crystal & space group & theory & remark & ΔH_f [eV/atom] & measured \\
\hline
Sn3Pd2Ni6Sb & No. 25 & PET-OMat-S (machine-learned potential) & - & -0.16 & - \\
TiWSi2 & No. 31 & DFT-PBEsol & - & -0.46 & - \\
AlCu2Ta & No. 123 & DFT (r2SCAN) & - & -0.13 & - \\
AlCo2YC & No. 63 & DFT (r2SCAN) & - & -0.39 & - \\
In3AlGa4As6Sb2 & No. 8 & hybrid DFT (HSE06) & doubtful: it includes the strain energy of another functional's geometry & -0.36 & - \\
ZrAuCu & I4mm & DFT-PBEsol & - & -0.39 & - \\
Al2BAs3 & No. 44 & WC & doubtful: it includes the strain energy of another functional's geometry & -0.18 & - \\
CoTi4 & No. 87 & BLYP & doubtful: it includes the strain energy of another functional's geometry & -0.16 & - \\
Al5Rh4Ta & No. 123 & optB88-vdW & doubtful: it includes the strain energy of another functional's geometry & -0.81 & - \\
In2Y3Sr & No. 26 & BLYP & doubtful: it includes the strain energy of another functional's geometry & -0.32 & - \\
ScAuGa & Pnma & DFT-PBEsol & - & -0.79 & - \\
DyAl & Pm-3m & DFT (r2SCAN) & - & -0.20 & - \\
Nb3N & No. 62 & hybrid DFT (HSE06) & doubtful: it includes the strain energy of another functional's geometry & -0.73 & - \\
Fe4La2AsPN2 & No. 38 & SCAN & doubtful: it includes the strain energy of another functional's geometry & -0.86 & - \\
HgCd4O5 & No. 87 & SevenNet-0 (machine-learned potential) & - & -0.87 & - \\
Bi2AgCu3O8 & No. 2 & hybrid DFT (HSE06) & doubtful: it includes the strain energy of another functional's geometry & -0.60 & - \\
HfZr2Ag & P4/mmm & DFT (r2SCAN) & - & -0.08 & - \\
CuPt-ordered Ga2PAs & No. 160 & DFT-PBEsol & - & -0.35 & - \\
NiNbHfGe2 & No. 12 & PET-OMat-S (machine-learned potential) & - & -0.57 & - \\
HgCdAgBSe4 & No. 82 & DFT-PBEsol & - & -0.20 & - \\
AgPdZr & No. 107 & PET-OMAD-S (machine-learned potential) & - & -0.48 & - \\
Te2SeO7 & No. 31 & rVV10 & - & -0.91 & - \\
Ti2Ag2Sc2Se7S & No. 8 & DFT (r2SCAN) & - & -1.30 & - \\
W2La2O9 & No. 2 & r2SCAN+D3(BJ) & - & -3.05 & formation enthalpy -3707 kJ/mol \\
Nb2Sr2O7 & No. 63 & DFT (r2SCAN) & - & -3.25 & - \\
CoTi2 & No. 139 & hybrid DFT (HSE06) & doubtful: it includes the strain energy of another functional's geometry & -0.31 & - \\
Co3Mn3Si2 & No. 160 & PET-OMat-S (machine-learned potential) & - & -0.43 & - \\
Au2CuPt2Ba & No. 66 & DFT (r2SCAN) & - & -0.44 & - \\
Mo3TaTi4C6 & No. 1 & DFT (r2SCAN) & - & -0.66 & - \\
CrCuO4 & No. 63 & BEEF-vdW & doubtful: it includes the strain energy of another functional's geometry & -1.32 & - \\
Pd3Se4 & No. 12 & DFT-PBEsol & - & -0.32 & - \\
Zn4AuHf & No. 191 & DFT-PBEsol & - & -0.24 & - \\